First-principles data

monoclinic RuMg3O5 [P2_1/m, monoclinic] by DFT-r2SCAN -> calculated band gap Eg 0.00 eV
ScNbO3 [Pmmn] by DFT-r2SCAN -> ΔHf -3.23 eV atom⁻¹